First-principles data

With LAK, we obtain for Ti2VBi (space group P4/mmm, tetragonal) a N(E) within ~0.2 eV of E_F of 0.961 states/eV per atom and an avg. Fermi velocity v_F of 2.818 10⁵ m/s.

Calculations on HfV2S3Se3 (space group P3m1, trigonal) (using the HfSn2S3Se3 cell parameters) with r2SCAN+D3(BJ) yield a N(E) within ~0.2 eV of E_F of 0.470 states/eV per atom, an electron spin polarization in an energy window around E_F of 77.38 % and a largest local magnetic moment (spin contribution) of 1.519 μ_B.

With PBEsol, we obtain for Ti2S (space group P63/mmc, hexagonal) (using the Hf2S cell parameters) a N(E) within ~0.2 eV of E_F of 0.951 states/eV per atom.

With r2SCAN, we obtain for W3Ti (space group Pmm2, orthorhombic) (using the W3Mo cell parameters) (remark: doubtful) a N(E) within ~0.2 eV of E_F of 0.835 states/eV per atom.

With PBEsol, we obtain for SrAl5 (space group F-43m, cubic) (remark: doubtful) a N(E) within ~0.2 eV of E_F of 0.585 states/eV per atom.

With r2SCAN, we obtain for ZrHfAg (space group P4/nmm, tetragonal) a N(E) within ~0.2 eV of E_F of 0.978 states/eV per atom, a Drude plasma energy ħω_p averaged over directions of 3.996 eV, a bare in-plane plasma frequency ω_p,ab of 4.110 eV, an ω_p ∥ c of 3.758 eV, an orientationally averaged ρλ figure of merit of 12.38 10⁻¹⁶ Ω m² and a product of resistivity and electron mean free path in the ab plane of 10.68 10⁻¹⁶ Ω m².

With r2SCAN, we obtain for TiInSeS (space group R3m) a N(E) within ~0.2 eV of E_F of 0.556 states/eV per atom and an avg. Fermi velocity v_F of 4.023 10⁵ m/s.

Calculations on GaBNSb (space group P3m1, trigonal) ((0001) plane strained biaxially by +2.4%) with rSCAN yield a N(E) within ~0.2 eV of E_F of 0.123 states/eV per atom.

With LDA, we obtain for Cu6In2N (space group Fm-3m, cubic) (remark: doubtful) a N(E) within ~0.2 eV of E_F of 0.468 states/eV per atom.

With HISS, we obtain for kagome FeGe a N(E) within ~0.2 eV of E_F of 0.256 states/eV per atom, an electron spin polarization in an energy window around E_F of 11.36 % and a largest local magnetic moment (spin contribution) of 2.995 μ_B. Experiment gives it an ordered moment of 1.67 μB (hexagonal, for Fe, 4.2 K).

Calculations on WC-type MoP ((11-20) plane strained biaxially by -1%) with PBEsol yield a N(E) within ~0.2 eV of E_F of 0.389 states/eV per atom, an avg. Fermi velocity v_F of 6.240 10⁵ m/s, a Drude plasma energy ħω_p averaged over directions of 5.589 eV, an orientationally averaged ρλ figure of merit of 10.89 10⁻¹⁶ Ω m², an E_strain of 4.264 meV/atom and an average in-plane normal stress (+ tensile, − compressive) of -4.890 GPa.

Calculations on Zn4Pd2GaAl (space group P-6m2, hexagonal) with LAK yield a N(E) within ~0.2 eV of E_F of 0.221 states/eV per atom.

With optB86b-vdW, we obtain for V2Cu (space group P21/m, monoclinic) a N(E) within ~0.2 eV of E_F of 1.069 states/eV per atom.

With AM05, we obtain for Sc4Al2CN (space group P-3m1, trigonal) a N(E) within ~0.2 eV of E_F of 0.606 states/eV per atom.

With HSE06, we obtain for Hf3MoC2Si2 (space group P3m1, trigonal) a N(E) within ~0.2 eV of E_F of 0.261 states/eV per atom.

Calculations on PtIr3Ge2Si2 (space group Amm2) with LAK yield a N(E) within ~0.2 eV of E_F of 0.481 states/eV per atom.

Calculations on SnGe (space group P-6m2, hexagonal) with LDA yield a N(E) within ~0.2 eV of E_F of 0.053 states/eV per atom.

With PBEsol, we obtain for HfNb2C2N (space group P3m1) a N(E) within ~0.2 eV of E_F of 0.302 states/eV per atom, an arithmetic mean of the Voigt and Reuss shear moduli of 194.7 GPa, an aggregate Young's modulus Y (VRH) of 478.7 GPa, an elastic stiffness coefficient c11 of 539.9 GPa, an elastic stiffness coefficient c12 of 139.2 GPa and an elastic stiffness coefficient c13 of 196.4 GPa.

With LDA, we obtain for B8 AlAs ((0001) plane strained biaxially by -2.4%) a N(E) within ~0.2 eV of E_F of 0.230 states/eV per atom, an avg. Fermi velocity v_F of 6.272 10⁵ m/s and an average in-plane normal stress (+ tensile, − compressive) of -4.249 GPa.

Calculations on Pd2AuIn3 (space group P-3m1) with HSE06 yield a N(E) within ~0.2 eV of E_F of 0.220 states/eV per atom.

Calculations on MoPd4 (space group R-3m, rhombohedral) ((0001) plane strained biaxially by -0.75%) with r2SCAN yield a N(E) within ~0.2 eV of E_F of 1.230 states/eV per atom, an E_strain of 2.146 meV/atom and an average in-plane normal stress (+ tensile, − compressive) of -3.210 GPa.

With HSE06, we obtain for Zr2InN (space group R3m, rhombohedral) a N(E) within ~0.2 eV of E_F of 0.343 states/eV per atom and an avg. Fermi velocity v_F of 5.068 10⁵ m/s.

Calculations on Sc3CoAl3Ga2 (space group P-62m, hexagonal) with GAM yield a N(E) within ~0.2 eV of E_F of 0.452 states/eV per atom.

Calculations on MgScIrRh (space group F-43m) with HSE06 yield a N(E) within ~0.2 eV of E_F of 0.302 states/eV per atom and an avg. Fermi velocity v_F of 10.30 10⁵ m/s.